Compound & Symmetry & Case & Functional & Remark & Result \\
\hline
YTiTaO$_6$ & P4$_2$nm & - & SOGGA & - & calculated band gap 2.28 eV \\
In$_2$BAs$_3$ & I4/mmm & - & r²SCAN & doubtful & density of states within about 0.2 eV of the Fermi level 0.526 states/eV per atom \\
Cl & Pbca & - & rVV10 & doubtful: it relaxed to a cell whose proportions differ from the given one's by over 8% & calculated smallest direct gap 1.632 eV \\
Mn2Fe3Tl4 & P-3m1 & at 12 GPa & PBEsol & - & volume 15.1 Å³/atom \\